Simulation summary

interstitial O near the orthorhombic Hf<sub>0.5</sub>Zr<sub>0.5</sub>O<sub>2</sub>(100)/amorphous SiO<sub>2</sub> interface, 0.4 Å into the orthorhombic Hf0.5Zr0.5O2 from interface 1, bonded to 1 Hf + 2 O at charge +2, bonded to 1 Hf + 1 Si + 1 Zr at charge -2 by TASK (remark: one site in one model; the defect moves or rebonds away from this site; the same calculation in HSE06 missed its lab check) -> trap level E<sub>t</sub>(0/-2) referenced to E<sub>V</sub> of orthorhombic Hf<sub>0.5</sub>Zr<sub>0.5</sub>O<sub>2</sub> 1.14 eV